subsurface interstitial C under the W(100) surface, 1.2 C atoms/nm², most stable site 2.15 to 4.3 Å deep; rev-vdW-DF2; height of the carbon atom over the uppermost atoms of the pristine surface -4.54 Å; distance from the carbon atom to its nearest tungsten neighbor 1.95 Å; QTAIM charge of C -1.55 e